rock-salt PbSe (space group #225), uniaxial strain ∥ [110]: -1.6% | DFT (LDA) | calculated bandgap energy: 0.00 eV [measured: unstrained PbSe (halite, Fm-3m): band gap = 0.27 eV]
Mg3ZnS4 (space group C2/m), -2.4% biaxial strain in the (010) plane | HSE06@PBE | calculated bandgap energy: 2.70 eV
orthorhombic La2Se2HI (space group #25), +2% (100) biaxial strain, out-of-plane dimension fixed | HSE06@PBE | calculated bandgap energy: 1.07 eV
trigonal ordered Ge0.75Si0.25 (space group #156), strained +1.8% in shear between [1-100] and [0001] | GFN1-xTB (tight binding) | calculated bandgap energy: 0.17 eV
SiO2 (space group P6222) | BLYP | calculated bandgap energy: 5.50 eV [measured: SiO2 (phase not stated): band gap = 9.0 eV (300 K)]
monoclinic ordered In0.4Ga0.2Al0.4P (space group #8), biaxial ε∥ = +2.25%, (100) plane | optB88-vdW | calculated bandgap energy: 1.45 eV
hexagonal Mn6GaBi (space group #187) | WC | calculated bandgap energy: 0.00 eV
monoclinic ordered Cs0.5Rb0.5I4 (space group #7) | mBJ | calculated bandgap energy: 2.11 eV
hexagonal ScN (space group #186), with the lattice vectors of GaN | DFT-PBEsol | calculated bandgap energy: 2.71 eV [measured: unstrained ScN (Fm-3m): band gap = 0.9 eV]
monoclinic TiV3O8 (space group #10), biaxial ε∥ = -0.75%, (001) plane | DFT-PBEsol | calculated bandgap energy: 0.00 eV
tetragonal LiMgAs (space group #129), with the lattice vectors of LiMgSb | DFT-PBE | calculated bandgap energy: 0.00 eV
MgInAlO4 (space group R3m), at 6 GPa | DFT-PBE | calculated bandgap energy: 2.94 eV